crystal  symmetry  case  method  remark  E_f [eV]
Sr₂Pb₂O₃S  #42  neutral S monovacancy, pure-element reservoirs, 32-atom supercell  DFT-LDA  doubtful: it includes the strain energy of another functional's geometry  3.3
Mg3Cu3As4  P-43m  neutral Mg-on-Cu antisite, 40-atom cell, from the pure elements  DFT (PBE)  -  -0.8
AlGaP₂  #115  neutral Al monovacancy, pure-element reservoirs, 32-atom supercell  DFT (PBE)  doubtful: it includes the strain energy of another functional's geometry  4.9
KSb₂  #227  neutral K monovacancy, 24-atom simulation cell, K-rich chemical potentials  DFT (PBEsol)  doubtful: the k-mesh, or the interpolation on it, may be too coarse  2.0
Hf₂GaSb₃  #115  neutral Sb monovacancy (8-fold site), pure-element reservoirs, 24-atom supercell  DFT (PBE)  doubtful: it includes the strain energy of another functional's geometry  1.7
BaSrTi₂O₆  #6  neutral O monovacancy (site 1 of 4), pure-element reservoirs, 30-atom supercell  DFT (PBE)  doubtful: it includes the strain energy of another functional's geometry  5.2
Ta2SiGe  Pmm2  neutral Ta vacancy (next to 4 Ge, 2 Si and 6 Ta), 32-atom cell, from the pure elements  PET-OMat-S (machine-learned potential)  -  1.6
Mg₄CdZnO₆  #10  neutral Mg monovacancy (site 2 of 2), pure-element reservoirs, 24-atom supercell  MACE-MPA-0 (machine-learned potential)  -  6.4
MgZnO2  R-3m  neutral Mg vacancy, under -1.6% of biaxial strain in the (0001) plane ({111} on the underlying cubic axes), 28-atom cell, from the pure elements  MACE-MPA-0 (machine-learned potential)  -  6.0
CdSn₅O₆  #25  neutral Sn monovacancy (site 3 of 3), pure-element reservoirs, 24-atom supercell  r2SCAN+rVV10  doubtful: it includes the strain energy of another functional's geometry  2.7
BiSb₃Se₃Te₃  #8  neutral Sb monovacancy (site 1 of 3), pure-element reservoirs, 30-atom supercell  DFT-LDA  doubtful: it includes the strain energy of another functional's geometry  2.0
TaNbO5  C2/m  neutral Nb vacancy, 28-atom cell, from the pure elements  LAK  doubtful: it includes the strain energy of another functional's geometry  13.1
HgZnS2  P3m1  neutral Hg-on-Zn antisite (site 2 of 3), 36-atom cell, from the pure elements  PET-OMat-S (machine-learned potential)  -  1.3
NbZr3O8  Pmm2  neutral Zr vacancy (site 1 of 2), 24-atom cell, from the pure elements  SevenNet-0 (machine-learned potential)  -  8.5
diamond cubic Si  #227  neutral Si self-interstitial, pure-element reservoirs, 54-atom supercell  MACE-MPA-0 (machine-learned potential)  -  2.9
Zr₂CSi  #26  neutral H interstitial defect, pure-element reservoirs, 32-atom supercell  r2SCAN+SOC  doubtful: it includes the strain energy of another functional's geometry  0.2
GaAl₃P₂Sb₂  #115  neutral Al antisite on the Ga site, pure-element reservoirs, 32-atom supercell  DFT (PBE)  -  0.0
Zr₄Al₂CN  #164  neutral Zr antisite on the Al site, pure-element reservoirs, 32-atom supercell  PET-OMat-S (machine-learned potential)  -  0.9
BaPbTi₂O₆  #107  neutral Li interstitial defect, pure-element reservoirs, 30-atom supercell  MACE-MPA-0 (machine-learned potential)  doubtful: it relaxed to a cell whose proportions differ from the given one's by over 8%  -0.6
TaSiCSn  #25  neutral Ta monovacancy, pure-element reservoirs, 32-atom supercell  DFT (PBEsol)  doubtful: it includes the strain energy of another functional's geometry  0.8
Hf4SnGeSi2O16  P-4m2  neutral O vacancy (site 1 of 4), 24-atom cell, from the pure elements  DFT (PBE)  doubtful  5.5
V₂NbN₃  #187  neutral N self-interstitial, pure-element reservoirs, 24-atom supercell  LAK  doubtful: it includes the strain energy of another functional's geometry  5.2
MnSeO4  Cmcm  neutral Mn vacancy, 36-atom cell, from the pure elements  DFT (PBEsol)  not the ground state  2.0
PdNi3Si4  Pm  neutral Si-on-Ni antisite (site 3 of 3), 32-atom cell, from the pure elements  DFT-LDA  doubtful: it includes the strain energy of another functional's geometry  2.5
fluorite-type PtAl₂  -  neutral Pt self-interstitial, 48-atom simulation cell, Al-rich chemical potentials  rev-vdW-DF2  doubtful: it includes the strain energy of another functional's geometry  1.5
AuBe5-type ZrCu₅  -  neutral N interstitial defect, 24-atom simulation cell, Zr-rich chemical potentials  PET-OMAD-S (machine-learned potential)  -  0.6
RhNiAs  P4/nmm  neutral As vacancy, 24-atom cell, from the pure elements  DFT-LDA  doubtful: it includes the strain energy of another functional's geometry  4.1
W₂Mo₂S₇Se  #6  neutral Se antisite on the S site (site 6 of 7), pure-element reservoirs, 24-atom supercell  PET-OMat-S+D3(BJ) (machine-learned potential)  -  0.5
Rb2MnS2  Ibam  neutral H interstitial, 30-atom cell, from the pure elements  r2SCAN meta-GGA  not the ground state  1.1
Ti₅Si₃C  #193  neutral C antisite on the Si site, pure-element reservoirs, 36-atom supercell  DFT (PBEsol)  -  2.2
TiVI6  P-31m  neutral H interstitial, 24-atom cell, from the pure elements  DFT (PBE)  doubtful: it includes the strain energy of another functional's geometry  1.1
Cu₃Se₂  #8  neutral Cu antisite on the Se site, 30-atom simulation cell, Cu-rich chemical potentials  DFT (PBEsol)  -  1.7